With r²SCAN+rVV10, we obtain for CaSbS2I in C2/m a magnitude of the I quadrupole coupling constant of 209 MHz and a frequency of the uppermost I NQR line of 61.9 MHz. With r2SCAN meta-GGA, we obtain for triclinic RhSi4P4 in P1 an imaginary part of the interband dielectric function at 0.5 eV of 39, an imaginary part of the interband dielectric function at 0.75 eV of 15, an imaginary part of the interband dielectric function at 1 eV of 9.7, an imaginary part of the interband dielectric function at 1.25 eV of 6.7, an imaginary part of the interband dielectric function at 1.5 eV of 4.4 and an imaginary part of the interband dielectric function at 2 eV of 2.2. With r²SCAN+rVV10, we obtain for tetragonal Sr2Ca2Bi2O in I4/mmm an electron effective mass in the ab plane of 0.16 m_0 and a c-axis electron effective mass of 1.0 m_0. With r2SCAN meta-GGA, we obtain for hexagonal Mg2Ni3Si in P6_3/mmc an electronic DOS at the Fermi energy of 0.42 per eV per atom. With r2SCAN meta-GGA, we obtain for CoRhGa2 in P4/mmm a R(450 nm) of 46 %, a R(550 nm) of 47 %, a R(633 nm) of 48 % and a R(650 nm) of 49 %. With r2SCAN meta-GGA, we obtain for monoclinic TlCrO4F in C2/m a me* (DOS) of 3.2 m_0, a CB effective density of states at 300 K of 1.4e+20 cm^-3, an energy separation to the next conduction band of 0.89 eV, an effective mass (holes) of 5.4 m_0, a hole DOS effective mass of 8.0 m_0 and an effective density of states for holes at T = 300 K of 5.7e+20 cm^-3. Calculations on tetragonal Ti5Ga2Al in I4/mmm with r2SCAN meta-GGA yield a R(450 nm) of 49 %, a R(550 nm) of 53 %, a R(633 nm) of 53 % and a R(650 nm) of 54 %. Calculations on tetragonal Hf2RhZn in P4/mmm with r2SCAN meta-GGA yield an unscreened intraband plasma energy of 4.32 eV, a minimum unscreened plasma energy over polarizations of 3.95 eV, a lowest plasmon frequency of 15.93 eV, a solar absorptance at zero transmittance of 44 %, a daylight transmission at 10 nm thickness of 26 % and a width of the photon-energy range with hyperbolic dispersion of 0.00 eV. Calculations on rhombohedral Na3U3NpN8 in R-3m with r2SCAN meta-GGA yield an average electron effective mass of 7.60 m_0. With r2SCAN meta-GGA, we obtain for orthorhombic Hf2Co2Si in Cmmm an elastic tensor component C44 of 36.4 GPa, an elastic tensor component C55 of 74.7 GPa and an elastic tensor component C66 of 75.3 GPa. Calculations on NbIrZn2 in Pmmn with r2SCAN meta-GGA yield a calculated fundamental gap including spin–orbit effects of 0.00 eV. With r²SCAN+U, we obtain for monoclinic Y2MgVO6 in P2_1/c a shear modulus of elasticity of 93.4 GPa, an elastic modulus (E) of 239 GPa, a Poisson's ratio of 0.28, a ρ of 5.23 g/cm³, a bulk modulus of 180 GPa and an AU of 0.13. Calculations on orthorhombic TlSmMo2O8 in Pbcn with r2SCAN meta-GGA yield an average Bader volume of Tl of 30.8 Å3, an average Bader volume of Sm of 14.8 Å3, an average Bader volume of Mo of 10.1 Å3 and an average Bader volume of O of 15.7 Å3. Calculations on Hf2Zr4Sn3C3 in C2/c with r2SCAN meta-GGA yield a mean Bader effective charge QB of Hf of 1.64 e, a mean Bader effective charge QB of Zr of 1.61 e, a mean Bader effective charge QB of Sn of -1.00 e and a mean Bader effective charge QB of C of -2.24 e. Calculations on hexagonal Ba2PdAuSb2 in P-6m2 with r²SCAN+rVV10 yield a mean Bader effective charge QB of Ba of 1.34 e, a mean Bader effective charge QB of Pd of -0.72 e, a mean Bader effective charge QB of Au of -0.82 e and a mean Bader effective charge QB of Sb of -0.57 e. With r2SCAN meta-GGA, we obtain for monoclinic MoCrAs3 in C2/m an ωp of 1.73 eV, a root-mean-square Fermi velocity of 2.16 ×10⁵ m/s, a product of resistivity and mean free path of 37.8 ×10⁻¹⁶ Ω m², a lowest Drude plasma frequency of 1.42 eV, a maximum Drude plasma frequency of 1.92 eV and a ρ × λ (best axis) of 31.4 ×10⁻¹⁶ Ω m².